Simulation summary

Formula & Symmetry & Case & Theory & Remark & Result \\
\hline
Ca$_4$Cd$_3$Ag & Im$\bar{3}$m & - & DFT-PBEsol & - & DOS within ~0.4 eV of E$_F$ 0.693 states/eV per atom; VRH shear modulus G 17.70 GPa; VRH Young's modulus 45.86 GPa; Γ-point frequency of the computational cell's topmost phonon branch 191.0 cm⁻¹; mixing enthalpy with respect to Pm$\bar{3}$m CaAg and Pm$\bar{3}$m CaCd 12.64 meV per atom; ν$_H$ 0.295 \\
ordered MnGa$_{0.25}$Al$_{0.75}$ & Pmmm & - & DFT-HSE06 & - & DOS within ~0.4 eV of E$_F$ 0.381 states/eV per atom; spin polarization near E$_F$ -43.91 %; largest local spin magnetic moment μ$_{spin}$ 3.760 μB \\
Ca$_2$Zn$_7$In & P$\bar{4}$m2 & Ni$_{\mathrm{Zn}}$ center (site 3 of 5), 7.14% Ni & DFT-r2SCAN & - & DOS within ~0.4 eV of E$_F$ 0.452 states/eV per atom \\
GaAl$_2$N$_2$P & P3m1 & C$_{\mathrm{N}}$ center (site 1 of 4), 6.25% C & DFT-HSE06 & - & DOS within ~0.4 eV of E$_F$ 0.046 states/eV per atom \\
TaW$_3$Se$_5$Te$_3$ & P3m1 & - & rVV10 & - & DOS within ~0.4 eV of E$_F$ 0.286 states/eV per atom \\
TaTi$_2$Sn$_2$Se$_{10}$ & C2/m & - & r2SCAN+D3(BJ) & - & DOS within ~0.4 eV of E$_F$ 0.294 states/eV per atom \\
Ca2BiSb & R3m & - & r2SCAN+SOC & - & DOS within ~0.4 eV of E$_F$ 0.225 states/eV per atom \\
ZrCo2Zn & P4/mmm & - & DFT-HSE06 & - & DOS within ~0.4 eV of E$_F$ 0.184 states/eV per atom \\
TiTaN & P4/nmm & - & DFT-PBEsol & - & DOS within ~0.4 eV of E$_F$ 0.504 states/eV per atom \\
HfZrTa2Ge2 & I4mm & Nb substituting for Ta, 1 in 10 & DFT-PBEsol & - & DOS within ~0.4 eV of E$_F$ 0.487 states/eV per atom \\
Cu$_3$In$_2$ & P$\bar{3}$m1 & - & DFT-HSE06 & - & DOS within ~0.4 eV of E$_F$ 0.188 states/eV per atom \\
YTaGe & I4/mmm & - & r2SCAN-L & - & DOS within ~0.4 eV of E$_F$ 0.856 states/eV per atom \\
corundum-type Ti2O3 & R-3c & Fe substituting for Ti, 1 in 16 & DFT-PBEsol & - & DOS within ~0.4 eV of E$_F$ 0.529 states/eV per atom; spin polarization near E$_F$ -7.59 %; net μ$_{spin}$ per cell 3.237 μB; largest local spin magnetic moment μ$_{spin}$ 3.001 μB \\
Ba$_4$SrSn$_3$O$_{12}$ & Im$\bar{3}$m & V$_{\mathrm{Ba}}^{0}$ center, 40-atom cell & DFT-HSE06 & - & DOS within ~0.4 eV of E$_F$ 0.677 states/eV per atom \\
LaCu$_4$Ga$_6$ & P$\bar{6}$m2 & Cd$_{\mathrm{Ga}}$ center (12-fold site), 1 in 18 & DFT-HSE06 & - & DOS within ~0.4 eV of E$_F$ 0.263 states/eV per atom \\
HfTi5AlC3 & R3m & - & r2SCAN+SOC & - & DOS within ~0.4 eV of E$_F$ 0.468 states/eV per atom \\
SrNbIr & P4/nmm & Zr substituting for Nb, 1 in 8 & DFT-r2SCAN & - & DOS within ~0.4 eV of E$_F$ 0.787 states/eV per atom \\
Y$_6$CoCu$_5$ & C2/m & Au$_{\mathrm{Cu}}$ center (site 2 of 3), 1 in 10 & DFT-PBEsol & - & DOS within ~0.4 eV of E$_F$ 0.712 states/eV per atom \\
BaCaRuAlO$_6$ & F$\bar{4}$3m & - & DFT-PBEsol & not the ground state & DOS within ~0.4 eV of E$_F$ 0.303 states/eV per atom; spin polarization near E$_F$ 8.21 %; VRH shear modulus G 101.2 GPa; VRH Young's modulus 254.8 GPa; Γ-point frequency of the computational cell's topmost phonon branch 783.6 cm⁻¹; largest local spin magnetic moment μ$_{spin}$ 1.366 μB \\
Co$_4$Ni$_4$Cu$_5$Ru & Pm & - & DFT-HSE06 & - & DOS within ~0.4 eV of E$_F$ 0.316 states/eV per atom; spin polarization near E$_F$ -25.02 %; largest local spin magnetic moment μ$_{spin}$ 2.071 μB \\
Ca$_2$TiIr$_3$ & P6$_3$/mmc & - & DFT-r2SCAN & - & DOS within ~0.4 eV of E$_F$ 0.647 states/eV per atom \\
Zr$_2$Ti$_3$Ge$_4$ & P2$_1$/c & - & HISS & - & DOS within ~0.4 eV of E$_F$ 0.453 states/eV per atom \\
Ca3Pt7Cu2 & C2/m & neutral Cu-on-Pt antisite (6-fold site), 36-atom cell & DFT-r2SCAN & - & DOS within ~0.4 eV of E$_F$ 0.487 states/eV per atom \\
WMo2VSe8 & Pmm2 & neutral Se vacancy (next to 1 Mo and 2 V), 24-atom cell & DFT-HSE06 & - & DOS within ~0.4 eV of E$_F$ 0.093 states/eV per atom; spin polarization near E$_F$ -8.83 %; net μ$_{spin}$ per cell 2 μB; largest local spin magnetic moment μ$_{spin}$ 1.643 μB \\